Computed values

| Formula | Theory | Result |
|---|---|---|
| Σ27(552) grain boundary in Mo with its roomy atom taken out and S for its tight atom | PET-MAD (a learned potential) | segregation energy per defect -1.59 eV; excess volume 0.937 Å |
| Si-doped Σ5(210) GB of Rh with the dopant at interstitial site 1 and the small-volume Rh site vacant | PET-MAD (a learned potential) | segregation energy per defect -1.12 eV; excess volume 1.20 Å |
| (10-14) grain boundary in Ru, second form, with its roomy atom taken out, in a 3-fold cell | PET-MAD (a learned potential) | segregation energy per defect 0.455 eV; boundary energy 2.11 J/m²; excess volume 0.421 Å |
| S-doped Cu Σ5(210) GB (tight-site substitution) | LDA (Quantum ESPRESSO, on a learned potential's structure) | segregation energy per defect -1.14 eV |
| Σ27(115) copper grain boundary with one oxygen atom occupying interstice 1 and another occupying interstice 2 | PET-MAD (a learned potential) | segregation energy per defect -0.838 eV; boundary energy -0.842 J/m²; excess volume 1.39 Å |
| Mo Σ11(332) grain boundary with S at interstitial site 3 and O substituted at the tight site | PET-MAD (a learned potential) | segregation energy per defect -1.99 eV; excess volume 0.985 Å |
| (11-23) grain boundary in Ru with S for its roomy atom and its tight atom taken out | PET-MAD (a learned potential) | segregation energy per defect -1.24 eV; boundary energy 1.49 J/m²; excess volume 0.885 Å |
| Σ3(112) GB in Mo with interstitial O (site 1) and a vacancy at the compressed site, in a 2× supercell | PET-MAD (a learned potential) | segregation energy per defect -0.897 eV; boundary energy 1.15 J/m²; excess volume 0.743 Å |
| a Σ3(111) grain boundary in Mo with C in hole 3 | r2SCAN | segregation energy per defect -1.01 eV; boundary energy 1.12 J/m²; excess volume 0.667 Å; specific resistance 0.9912 fΩ m² |
| Σ17(530) GB in Cu with C occupying interstitial position 1 | PET-MAD (a learned potential) | segregation energy per defect -0.571 eV; boundary energy 0.661 J/m²; excess volume 0.338 Å |
| (10-11) grain boundary in ruthenium doped interstitially with oxygen at position 2 | PET-MAD (a learned potential, grain ang: 18, relaxed ang: 13) | segregation energy per defect -1.39 eV; boundary energy -1.30 J/m²; excess volume 0.615 Å |
| a Σ11(332) grain boundary in Mo with C in hole 3 and C for its roomy atom and O for its tight atom | r2SCAN | segregation energy per defect -0.798 eV; boundary energy 0.296 J/m²; excess volume 1.49 Å; specific resistance 1.663 fΩ m² |
| Σ = 5 (210) CSL boundary in Ir containing one tight-site vacancy per 2-fold cell | PET-MAD (a learned potential) | segregation energy per defect -0.162 eV; boundary energy 2.08 J/m²; excess volume 0.675 Å |
| W Σ5(310) GB with B inserted into cavity 1 | PET-MAD (a learned potential) | segregation energy per defect -4.06 eV; boundary energy -1.94 J/m²; excess volume 0.467 Å |
| Σ13(510) W grain boundary with P at interstitial site 1 | r2SCAN (our DFT code, on a learned potential's structure, coarse mesh) | segregation energy per defect -3.37 eV |
| Σ27(115) grain boundary in Rh with O at interstitial site 1 and substitutional Cl at the loose site | PET-MAD (a learned potential) | segregation energy per defect -1.78 eV; boundary energy -1.78 J/m²; excess volume 1.53 Å |
| Ru (11-21) GB whose interstitial sites 1 and 3 are occupied by O and C solutes respectively | r2SCAN (VASP, on a learned potential's structure, coarse mesh) | segregation energy per defect -0.359 eV |
| (10-11) grain boundary in ruthenium with interstitial carbon at both site 1 and site 2 | PET-MAD (a learned potential) | segregation energy per defect -0.213 eV; excess volume 0.978 Å |
| O-doped Ir Σ3(112) grain boundary (interstitial site 1) | PET-MAD (a learned potential) | segregation energy per defect -1.57 eV; boundary energy -0.542 J/m²; excess volume 0.564 Å |
| (20-23) ruthenium grain boundary decorated with O interstitials in voids 1 and 2 and a substitutional S atom on the compressed lattice site | r2SCAN (our DFT code, on a learned potential's structure, mesh ang: 32) | segregation energy per defect -1.95 eV; boundary energy -1.26 J/m² |
| a Σ3(111) grain boundary in Ir with S for its roomy atom, in a 2-fold cell | PET-MAD (a learned potential) | segregation energy per defect -1.21 eV; excess volume 1.19 Å |
| a Σ9(114) grain boundary in Rh with Si in hole 2 and B in hole 3 and B for its tight atom | r2SCAN | segregation energy per defect -0.175 eV; boundary energy 1.04 J/m²; excess volume 1.03 Å; specific resistance 0.7781 fΩ m² |
| Co Σ11(113) with B_i at GB site 1 and B_Co at the loose GB site | r2SCAN | segregation energy per defect -0.979 eV; boundary energy -2.51 J/m²; excess volume 1.07 Å; specific resistance 1.174 fΩ m² |
| Σ7(123) grain boundary in Ir with substitutional Cl at the tight site | r2SCAN | segregation energy per defect -1.79 eV; boundary energy 0.486 J/m²; excess volume 0.978 Å; specific resistance 0.7523 fΩ m² |
| Σ = 3 (112) boundary in cobalt with one atom removed from its spacious site and another from its crowded site (2-fold cell) | PET-MAD (a learned potential) | segregation energy per defect -1.87 eV; boundary energy 1.03 J/m²; excess volume 0.0477 Å |
| Σ5(210) cobalt grain boundary (2-fold cell) with hydrogen segregated to interstitial site 1 and sulfur to the compressed substitutional site | PET-OMATPES (a learned potential) | segregation energy per defect -0.609 eV; boundary energy 0.805 J/m²; excess volume 0.650 Å |
| a Σ17(410) grain boundary in Cu with its roomy atom taken out and its tight atom taken out | PET-MAD (a learned potential, grain ang: 18, relaxed ang: 13) | segregation energy per defect -0.335 eV; excess volume 0.829 Å |
| Σ13(510) grain boundary in Cu with C at interstitial site 1, O at the roomy substitutional site and a vacancy at the tight site | r2SCAN | segregation energy per defect -0.82 eV; excess volume 1.05 Å; specific resistance 0.4851 fΩ m² |
| Co Σ5(210) GB with F inserted into cavity 1 | PET-OMATPES (a learned potential) | segregation energy per defect -1.67 eV; boundary energy -0.442 J/m²; excess volume 0.932 Å |
| Σ5(210) GB of Ir (4-fold cell) interstitially co-doped with P at position 1 and B at position 2 | PET-MAD (a learned potential) | segregation energy per defect -1.22 eV; excess volume 0.570 Å |